First-principles data

HSE06 + one-dimensional multiphonon theory run on ferroelectric orthorhombic HfO2, Ta substitutional on Hf (Ta_Hf), net magnetization 0 μB (q = +1), 1 μB (q = 0) (remark: from an extrapolated curve; other routes probably dominate; near or past the s-wave limit, so it only shows fast capture; such values missed their lab check badly, and real capture can be far faster) finished: direct MPE electron capture cross section at 300 K (initial charge +1) = 8.4e-15 cm², direct MPE electron capture cross section at 150 K (initial charge +1) = 1.3e-14 cm², direct MPE electron capture cross section at 450 K (initial charge +1) = 7.6e-15 cm², electron capture coefficient C_n at 300 K by direct multiphonon capture, initial charge state +1 = 7.1e-08 cm³/s, E_a of the electron capture cross section around 300 K, defect initially in charge state +1 = -0.01 eV
DD-r2SCAN + one-dimensional multiphonon theory with HSE06 coupling run on monoclinic Ga2O3, As substitutional on O (As_O), 4-coordinate O site, mean O–Ga bond length 2.01 Å, spin-only moments 0 μB (charge +3) and 1 μB (charge +2), charge +2 in a higher-lying local minimum (remark: it has rearranged away from the named sites; one charge is never the lowest (negative U); the carrier changes its orbital on the way; from an extrapolated curve; other routes probably dominate; such values missed their lab check badly, and real capture can be far faster) finished: direct MPE electron capture cross section at 300 K (initial charge +3) = 8.6e-15 cm²
DD-r2SCAN + one-dimensional multiphonon theory with HSE06 coupling run on 4H-SiC, Ni interstitial defect (Ni_i), net magnetization 1 μB (q = +1), 0 μB (q = 0) (remark: from an extrapolated curve; near or past the s-wave limit, so it only shows fast capture; such values missed their lab check badly, and real capture can be far faster) finished: σ_p (direct multiphonon, 300 K, q = 0) = 1.3e-15 cm²
HISS + one-dimensional multiphonon theory with HSE06 coupling run on diamond cubic Si (Fd-3m), lattice vacancy (V_Si), net magnetization 0 μB (q = 0), 1 μB (q = -1) (remark: the spin is unsure; a lower electronic state was found; from an extrapolated curve; such values missed their lab check badly, and real capture can be far faster) finished: direct MPE electron capture cross section at 300 K (initial charge 0) = 6.1e-16 cm²
HISS + one-dimensional multiphonon theory with HSE06 coupling run on wurtzite ZnO (P63mc), Pd substitutional on Zn (Pd_Zn), net magnetization 3 μB (q = +1), 2 μB (q = 0) (remark: such values missed their lab check badly, and real capture can be far faster) finished: σ_p (direct multiphonon, 300 K, q = 0) = 3.4e-16 cm²
r2SCAN + one-dimensional multiphonon theory with HSE06 coupling run on alpha-quartz SiO2, Sb substitutional on Si (Sb_Si), net spin moment: 1 μB for charge 0, 0 μB for charge -1, metastable defect configuration for charge 0 (remark: other routes probably dominate; such values missed their lab check badly, and real capture can be far faster) finished: σ_p (direct multiphonon, 300 K, q = -1) = 8.2e-20 cm²
HSE06 + one-dimensional multiphonon theory run on beta-Si3N4 (P63/m), Fe interstitial defect (Fe_i), net spin moment: 3 μB for charge -1, 2 μB for charge -2, metastable defect configuration for charge -2 (remark: such values missed their lab check badly, and real capture can be far faster) finished: direct MPE electron capture cross section at 300 K (initial charge -1) = 3.4e-17 cm², direct MPE electron capture cross section at 150 K (initial charge -1) = 5.4e-18 cm², direct MPE electron capture cross section at 450 K (initial charge -1) = 7.5e-17 cm², electron capture coefficient C_n at 300 K by direct multiphonon capture, initial charge state -1 = 4.7e-10 cm³/s, E_a of the electron capture cross section around 300 K, defect initially in charge state -1 = 0.06 eV
HSE06 + one-dimensional multiphonon theory run on wurtzite AlN (P63mc), H interstitial defect (H_i), net magnetization 1 μB (q = 0), 0 μB (q = -1) (remark: one charge is never the lowest (negative U); such values missed their lab check badly, and real capture can be far faster) finished: direct MPE electron capture cross section at 300 K (initial charge 0) = 4.6e-19 cm², direct MPE electron capture cross section at 150 K (initial charge 0) = 2.6e-19 cm², direct MPE electron capture cross section at 450 K (initial charge 0) = 1.4e-18 cm², electron capture coefficient C_n at 300 K by direct multiphonon capture, initial charge state 0 = 9.8e-12 cm³/s, E_a of the electron capture cross section around 300 K, defect initially in charge state 0 = 0.05 eV